First-principles data

Ru2PtAgAl4 (space group R-3m) by SevenNet-0 (machine-learned potential) (remark: without LO-TO splitting) -> highest phonon wavenumber at q = 0 (without LO–TO splitting) 281 cm-1